DFT results

Task: estimate the PBEsol on HSE06 bands with spin–orbit coupling result for wurtzite boron monophosphide (4 GPa).
Answer: hole mobility along the c axis at 300 K 1642 cm²/(V s)
When BP (F-43m) at ambient pressure is measured, the hole mobility is 70 cm²/(V s) (300 K).